compound & theory & remark & valence offset (film less substrate) [eV] & conduction offset (film less substrate) [eV] \\
\hline
tetragonal CdZnTe₂(100) [zincblende (110)]/monoclinic AlNbO₄(001) & r2SCAN+rVV10 with HSE06 band edges & - & 3.52 & -0.07 \\
cubic SrTe(100)/rhombohedral YOF(0001) & r2SCAN+rVV10 with HSE06 band edges & - & 3.29 & -1.17 \\
cubic BeS(111)B/rhombohedral RbHoS₂(0001) & r2SCAN+rVV10 with HSE06 band edges & 4f levels left out & -3.54 & -2.62 \\
cubic BaS(100)/rhombohedral NaTmS₂(10-14) & r2SCAN+rVV10 with HSE06 band edges & 4f levels left out & 0.32 & 0.22 \\
tetragonal CdSnAs₂(101)/tetragonal AgGaTe₂(101), fit 2 & r2SCAN+rVV10 with HSE06 band edges & this method missed its lab check & 0.28 & -0.59 \\
cubic GaAs(110)/tetragonal AlInAs₂(100) [zincblende (110)] & HSE06 & not checked against measurements & 0.11 & 0.03 \\
tetragonal GeO₂(110)/orthorhombic AlInN₂(010) [wurtzite (10-10)] & r2SCAN+rVV10 with HSE06 band edges & - & -3.10 & -1.87 \\
rhombohedral RbDyO₂(10-14)/cubic GaP(110) & r2SCAN+rVV10 with HSE06 band edges & 4f levels left out & -1.26 & 1.57 \\
C2/c PrNbO4(22-1) on R-3m RbLuS2(0001) & r2SCAN+rVV10 with HSE06 band edges & 4f levels left out & -4.46 & -2.45 \\
cubic AlAs(110)/rhombohedral BiFeO₃(11-20) & r2SCAN+rVV10 with HSE06 band edges & - & 1.90 & 0.50 \\
trigonal La₂O₃(0001)/cubic MgTe₂(110) & r2SCAN+rVV10 with HSE06 band edges & - & -2.08 & 1.45 \\
tetragonal K₂PdCl₄(001)/cubic BAs(110) & r2SCAN+rVV10 with HSE06 band edges & - & -0.40 & 0.89 \\
Pa-3 FeS2(100) on Pnnm FeP2(101) & r2SCAN+rVV10 with HSE06 band edges & - & -0.99 & -0.37 \\
cubic NaI(110)/monoclinic BaBiO₃(111) & r2SCAN+rVV10 with HSE06 band edges & - & -1.42 & 2.46 \\
Pnnm RuP2(101) on F-43m CdS(100) & r2SCAN+rVV10 with HSE06 band edges & - & 1.10 & 0.03 \\
Fm-3m LaP(100) on P63mc AlN(10-10) & r2SCAN+rVV10 with HSE06 band edges & - & 2.25 & -3.32 \\